- Pb4S3Se [P21/m], (100) surface, 7.9 Å film: MS2 ionization potential 4.7 eV
- MnO8Pt3, 2D sheet: r²SCAN ionization potential 7.5 eV
- CuZnAs [F-43m], (110) surface, 4.1 Å film: LDA ionization potential 3.9 eV
- BrPoRh [C2/m, monoclinic], 2D sheet, 3 layers: HSE06+D3 ionization potential 5.5 eV
- Al3InP2Sb2 [R3m, rhombohedral], (11-20) facet, 8.4 Å film: HSE ionization potential 5.5 eV
- Br5SbSr4 [C2/m, monoclinic], (010) facet, 9.2 Å film: r²SCAN ionization potential 3.8 eV
- FTl, thin film exposing the (010) face, about 9 Å thick, with Cs for the outermost Tl: rVV10 ionization potential 4.4 eV
- R-Nb2O5, (010) facet, 9.6 Å film: GGA-PBEsol ionization potential 6.3 eV [experiment: Nb2O5 (phase not stated): ionisation energy 7.79 eV]
- FLaO4Te [C2/m, monoclinic], (110) facet, 11.8 Å film: GGA-PBEsol ionization potential 8.7 eV
- As4Ga4InP [Imm2, orthorhombic], (100) facet, 8.1 Å film: GGA-PBEsol ionization potential 4.9 eV
- Sn3Ge4 [C2/m], (001) surface, 12.8 Å film, hydrogen-capped: GGA-PBEsol ionization potential 4.4 eV
- Al2GaInP2Sb2 [Cm, monoclinic], (010) facet, 10.4 Å film: r²SCAN ionization potential 4.8 eV
- Cd4FeOSe4 [I-4, tetragonal], (100) facet, 4.5 Å film: r²SCAN ionization potential 5.2 eV
- MnTe2S6 [C2/m], sheet, 1 layer: HSE ionization potential 5.9 eV
- InMnI3, (110) film, about 8 Å thick (on the ordered crystal's own axes): r²SCAN (remark: not the ground state) ionization potential 6.0 eV
- CrKS2 [P-3m1, trigonal], (10-10) facet, 12.4 Å film: GGA-PBEsol ionization potential 3.5 eV
- MgTe2 [Pnnm, orthorhombic], (010) facet, 7.0 Å film: GGA-PBEsol ionization potential 4.9 eV
- Be2SSe4Zn3 [Cm, monoclinic], (010) facet, 5.7 Å film: r²SCAN ionization potential 6.1 eV
- AcIPt, point defect V_Pt× in a sheet, 24-atom cell: r2SCAN+rVV10 ionization potential 4.3 eV
- AlAsInP [Pmn21, orthorhombic], (100) facet, 10.2 Å film: WC ionization potential 5.3 eV
- Ca2GeP2 [Cmc21, orthorhombic], (100) facet, 7.6 Å film: GGA-PBEsol ionization potential 3.3 eV
- ordered MoS0.6Se1.4 [Cm, monoclinic], 2D sheet, 1 layer: r2SCAN+D3(BJ) (remark: doubtful) ionization potential 5.8 eV
- As4BGa2In [Cm, monoclinic], (010) facet, 7.8 Å film: r²SCAN ionization potential 5.2 eV
- O3SnZn [Pnc2, orthorhombic], (010) facet, 7.8 Å film: HISS ionization potential 7.2 eV
- KPZn [P63/mmc, hexagonal], (11-20) facet, 4.0 Å film: GGA-PBEsol ionization potential 3.2 eV
- Rb2CuVS4 [Fddd], (010) surface, 9.9 Å film: r²SCAN ionization potential 4.4 eV
- I2O2Sr2Zn, point defect S_O in a sheet, 1 in 8: r2SCAN+D4 ionization potential 5.3 eV
- AgO4VZn [I-4, tetragonal], (100) facet, 5.1 Å film: HSE ionization potential 7.8 eV
- HOSeY [P21/m, monoclinic], (110) facet, 12.5 Å film: HSE ionization potential 4.3 eV
- KNaSe2Zn, thin film exposing the (001) face, about 8 Å thick (on the ordered crystal's own axes), with O for the outermost Se: GGA-PBEsol ionization potential 4.0 eV
- Ba2Zn2PAsO [Cm], (010) surface, 8.1 Å film: GAM ionization potential 3.7 eV
- BInNP [Cm, monoclinic], (010) facet, 4.5 Å film: GGA-PBEsol ionization potential 4.8 eV